Calculated properties

We ran HSE06 on a tantalum-for-hafnium substitution adjacent to an yttrium-for-hafnium substitution in polar orthorhombic HfO2 in Pca21 (charge -1, spin 1/2, about C1 symmetry, nucleus: Hf with 7 O at 1.99 to 2.25 Å, 3.93 Å from the atom with the most spin) (remark: the electron may be partly the host's own) and found that its atomic spin population (Voronoi partitioning) is 0.006 electrons and its d contribution to the site's PAW-sphere spin magnetisation is 0.005 electrons.